DFT (r2SCAN) predicts that Cu$_7$W$_6$ in R$\bar{3}$m, No. 166 (+2% uniaxial strain parallel to [1$\bar{1}$00]) has an atomic volume of 13.3 Å^3/atom.

DFT (r2SCAN) gives ScPt2Ga7 in I4/mmm (-1.2% biaxial strain in the (110) plane) an atomic volume of 17.1 Å^3/atom.

hybrid DFT (HSE06) gives TbPdAl5 in P4/mmm an atomic volume of 18.2 Å^3/atom.

SevenNet-0 (machine-learned potential) predicts that Co$_3$Hf$_2$Zn in P$\bar{3}$m1, No. 164 has a stiffness matrix element C44 of 14.94 GPa, a ν$_{VRH}$ of 0.431, an isotropic aggregate V$_P$ of 4.085 km/s, a polycrystalline shear wave velocity of 1.419 km/s and a θ$_D$ from elastic constants of 197.8 K.